Relaxed structures from a DFT study of the aqueous cleavage of the Si-N bond of Si(NH2)3-NH2 (a cluster model of silicon nitride) by H3PO4; 4 further explicit waters

They can include metastable forms and fragments. Learned potentials proposed many of the starting structures.

The reactants' complex (19 H, 4 N, 8 O, 1 P and 1 Si atoms, singlet), relaxed in B3LYP-D4 in a continuum of water:
33
pbc="F F F"
N 0.559 0.613 -3.077
Si 0.96 0.524 -1.419
N 2.582 0.626 -0.833
N 0.03 1.634 -0.566
N 0.561 -1.214 -0.998
O 2.753 0.207 1.884
P 1.298 -0.02 2.504
O 1.646 -0.4 4.025
O 0.638 -1.186 1.804
O 0.535 1.271 2.552
O -2.386 0.368 -3.079
O -2.099 -1.149 1.513
O -2.268 -1.629 -1.122
O -2.134 1.535 2.241
H 0.861 -0.14 -3.697
H 0.695 1.51 -3.546
H 3.238 -0.072 -1.192
H 3.019 1.546 -0.928
H 0.17 1.789 0.432
H -0.917 1.858 -0.859
H 1.158 -1.911 -1.46
H 0.662 -1.342 0.039
H 2.724 0.362 0.886
H 2.072 -1.268 4.132
H -1.123 -1.224 1.653
H -2.46 -0.323 -2.387
H -1.415 0.494 -3.164
H -2.28 -0.21 1.751
H -2.662 -2.504 -1.255
H -0.432 -1.457 -1.213
H -2.299 -1.459 -0.138
H -2.529 1.708 3.109
H -1.158 1.461 2.409

The products' complex (19 H, 4 N, 8 O, 1 P and 1 Si atoms, singlet), relaxed in B3LYP-D4 in a continuum of water:
33
pbc="F F F"
N -1.698 0.347 -1.619
Si -0.707 -1.267 -1.158
N -2.125 -2.199 -1.347
N 0.288 -2.897 -0.66
N -0.088 3.13 2.028
O -0.325 -0.588 0.322
P 1.026 -0.197 1.131
O 0.664 -0.325 2.602
O 2.114 -1.174 0.689
O 1.355 1.248 0.727
O 0.401 2.37 -1.503
O 3.013 -1.166 -1.811
O 0.344 -0.93 -2.398
O -1.3 1.136 3.617
H -1.054 1.158 -1.605
H -2.459 0.551 -0.965
H -2.171 -3.204 -1.209
H -3.023 -1.815 -1.624
H 0.517 -3.504 -1.452
H 1.169 -2.599 -0.209
H 0.492 3.817 2.519
H -0.642 2.572 2.716
H -1.17 1.175 4.576
H 0.79 1.951 -0.686
H -0.717 3.621 1.385
H -0.569 0.54 3.272
H -2.112 0.311 -2.555
H -0.209 -3.471 0.027
H 0.151 3.265 -1.23
H 1.306 -1.124 -2.281
H 3.436 -2.026 -1.953
H 2.78 -1.145 -0.839
H 0.522 2.44 1.49

An intermediate (19 H, 4 N, 8 O, 1 P and 1 Si atoms, singlet), relaxed in B3LYP-D4 in a continuum of water:
33
pbc="F F F"
N -0.331 -3.214 0.556
Si 0.817 -1.602 0.686
N 1.862 0.01 0.88
N 1.751 -2.391 1.862
N -0.718 -0.683 1.183
O 0.942 2.113 -0.693
P 0.373 1.832 -2.087
O 0.118 0.343 -2.331
O 1.566 2.166 -3.16
O -0.818 2.712 -2.426
O -0.732 2.181 1.37
O -2.792 2.343 -0.588
O 1.011 -1.641 -0.939
O -2.266 -0.371 -1.15
H 0.21 -4.003 0.186
H -0.742 -3.535 1.44
H 2.839 -0.175 0.627
H 1.88 0.388 1.833
H 2.558 -1.971 2.314
H -1.39 -0.65 0.371
H 1.837 3.098 -3.139
H 1.543 0.789 0.252
H -2.619 0.524 -0.943
H -0.089 2.261 0.607
H -0.595 0.314 1.451
H -0.432 2.809 2.042
H -1.106 -3.079 -0.101
H 1.604 -3.349 2.165
H -2.122 2.54 -1.296
H 0.756 -0.828 -1.487
H -2.252 2.368 0.228
H -1.451 -0.168 -1.675
H -1.212 -1.134 1.962

An intermediate (19 H, 4 N, 8 O, 1 P and 1 Si atoms, singlet), relaxed in B3LYP-D4 in a continuum of water:
33
pbc="F F F"
N 0.941 -1.592 -0.497
Si 0.3 0.19 -1.036
N 1.723 0.944 0.066
N -0.34 1.837 -1.448
N -1.095 -0.8 -2.028
O 0.423 0.279 2.535
P -0.944 0.15 1.888
O -0.799 0.107 0.333
O -1.778 1.494 2.17
O -1.796 -1.007 2.343
O -0.5 3.38 0.785
O 2.253 -1.657 2.199
O 1.404 0.052 -2.37
O -1.747 -2.752 0.217
H 0.149 -2.217 -0.29
H 1.516 -1.604 0.362
H 1.865 1.931 -0.161
H 1.492 0.886 1.073
H 0.082 2.287 -2.262
H -0.397 2.862 -0.087
H 1.284 0.716 -3.061
H 2.625 0.481 -0.073
H -2.044 -3.636 0.477
H -1.014 4.169 0.558
H -1.818 -0.176 -2.397
H -1.351 2.282 1.716
H 1.5 -2.031 -1.233
H -1.349 1.86 -1.6
H 1.553 -0.984 2.414
H -1.826 -2.19 1.029
H 1.97 -2.468 2.646
H -1.576 -1.491 -1.436
H -0.707 -1.3 -2.833

An intermediate (19 H, 4 N, 8 O, 1 P and 1 Si atoms, singlet), relaxed in B3LYP-D4 in a continuum of water:
33
pbc="F F F"
N 0.859 -1.624 -0.481
Si 0.227 0.13 -1.013
N 1.691 0.943 -0.044
N -0.407 1.909 -1.498
N -1.224 -0.752 -1.949
O 0.607 0.344 2.434
P -0.845 0.166 1.954
O -0.807 0.208 0.35
O -1.732 1.335 2.377
O -1.421 -1.196 2.337
O -1.177 3.444 0.856
O 2.296 -1.664 2.114
O 1.138 0.033 -2.473
O -1.793 -2.706 0.198
H 0.066 -2.25 -0.266
H 1.447 -1.637 0.372
H 1.839 1.935 -0.249
H 1.488 0.862 0.978
H 0.281 2.435 -2.046
H -0.643 2.481 -0.661
H 1.853 0.673 -2.593
H 2.59 0.483 -0.219
H -2.039 -3.607 0.452
H -0.443 3.915 1.276
H -2.001 -0.13 -2.19
H -1.384 2.68 1.473
H 1.408 -2.066 -1.223
H -1.254 1.897 -2.073
H 1.639 -0.941 2.335
H -1.702 -2.184 1.051
H 1.993 -2.442 2.606
H -1.633 -1.494 -1.36
H -0.917 -1.182 -2.827

An intermediate (19 H, 4 N, 8 O, 1 P and 1 Si atoms, singlet), relaxed in B3LYP-D4 in a continuum of water:
33
pbc="F F F"
N -1.287 -0.33 0.31
Si -0.27 -1.728 -0.614
N -1.719 -2.405 -1.229
N 0.776 -3.128 -1.538
N 0.655 -0.477 -1.435
O 2.975 2.414 1.878
P 1.895 1.86 1.009
O 0.558 1.537 1.664
O 2.45 0.543 0.299
O 1.63 2.905 -0.18
O -0.692 2.411 -1.447
O 0.451 -0.764 3.084
O 0.405 -2.284 0.8
O -1.696 2.909 1.055
H -1.908 -0.713 1.028
H -1.876 0.219 -0.324
H -1.761 -3.232 -1.817
H -2.645 -2.036 -1.033
H 0.546 -4.062 -1.183
H 0.632 -3.154 -2.553
H 1.79 0.118 -0.36
H 0.804 2.724 -0.712
H -1.635 3.844 1.299
H -1.222 2.649 -0.646
H 0.161 0.397 -1.634
H -0.939 3.056 -2.127
H -0.661 0.345 0.785
H 1.782 -3.006 -1.385
H 0.5 0.134 2.664
H 0.348 -1.749 1.627
H -0.362 -0.754 3.611
H -0.853 2.498 1.379
H 1.169 -0.742 -2.275

An intermediate (19 H, 4 N, 8 O, 1 P and 1 Si atoms, singlet), relaxed in B3LYP-D4 in a continuum of water:
33
pbc="F F F"
N -0.255 -0.782 -3.001
Si 0.651 -0.008 -1.407
N -0.417 1.388 -1.5
N 0.031 -1.359 -0.461
N 2.158 -0.086 -2.213
O -4.199 0.22 1.639
P -2.794 0.234 1.131
O -2.69 1.338 -0.022
O -1.692 0.492 2.149
O -2.497 -1.156 0.403
O 0.155 -1.26 3.026
O 0.127 2.316 1.624
O 1.471 0.762 0.08
O 2.555 -0.786 1.868
H -1.265 -0.887 -2.86
H -0.137 -0.203 -3.839
H -0.821 1.585 -2.415
H -0.015 2.262 -1.16
H 0.49 -1.522 0.435
H -0.007 -2.255 -0.948
H 2.315 -0.557 -3.098
H -1.534 -1.228 0.055
H 1.713 -0.978 2.363
H -1.814 1.329 -0.546
H -0.162 -2.156 2.837
H -0.553 -0.654 2.674
H 0.1 -1.713 -3.244
H 0.62 2.497 2.438
H -0.6 1.675 1.883
H 0.946 1.406 0.677
H 1.978 0.163 0.72
H 3.122 -0.307 2.492
H 3.022 0.228 -1.782

An intermediate (19 H, 4 N, 8 O, 1 P and 1 Si atoms, singlet), relaxed in B3LYP-D4 in a continuum of water:
33
pbc="F F F"
N -0.211 -0.793 -3.01
Si 0.685 -0.072 -1.4
N -0.455 1.383 -1.495
N 0.052 -1.409 -0.499
N 2.146 0.056 -2.255
O -4.178 0.244 1.787
P -2.787 0.293 1.201
O -2.633 1.247 0.011
O -1.687 0.561 2.252
O -2.512 -1.211 0.632
O 0.098 -1.244 3.046
O 0.126 2.263 1.568
O 1.42 0.699 0.082
O 2.488 -0.806 1.881
H -1.217 -0.948 -2.873
H -0.12 -0.188 -3.835
H -0.817 1.569 -2.436
H 0.014 2.25 -1.208
H 0.461 -1.605 0.412
H -0.107 -2.29 -0.986
H 2.309 -0.319 -3.185
H -1.623 -1.268 0.187
H 1.642 -0.987 2.378
H -1.328 1.292 -0.853
H -0.247 -2.123 2.829
H -0.6 -0.602 2.724
H 0.181 -1.702 -3.283
H 0.643 2.486 2.357
H -0.615 1.638 1.882
H 0.897 1.372 0.688
H 1.93 0.104 0.736
H 3.054 -0.313 2.494
H 2.99 0.423 -1.827

An intermediate (19 H, 4 N, 8 O, 1 P and 1 Si atoms, singlet), relaxed in B3LYP-D4 in a continuum of water:
33
pbc="F F F"
N 1.538 2.143 0.243
Si -0.01 1.289 -0.569
N -0.82 1.303 0.927
N -0.01 2.406 -1.855
N 1.043 -0.214 -0.905
O 0.647 -1.164 3.095
P -0.03 -2.167 2.175
O 0.589 -2.249 0.782
O -1.552 -2.032 2.129
O 0.286 -3.606 2.914
O 2.598 0.365 2.194
O -2.659 -1.465 -0.136
O -1.434 0.399 -1.335
O -1.256 -0.267 -3.868
H 1.29 3.05 0.653
H 1.948 1.564 1.011
H -1.709 0.837 1.078
H -0.37 1.543 1.805
H 0.612 3.207 -1.906
H -0.761 2.46 -2.536
H 0.847 -0.607 -1.832
H -0.139 -4.352 2.46
H -0.442 0.092 -4.259
H 0.842 -0.998 -0.201
H 1.865 -0.225 2.546
H 3.021 0.743 2.978
H 2.295 2.328 -0.423
H -2.227 -1.689 0.758
H -3.568 -1.2 0.069
H -1.931 -0.358 -0.829
H -1.375 0.143 -2.306
H -1.182 -1.228 -3.982
H 2.054 -0.051 -0.875
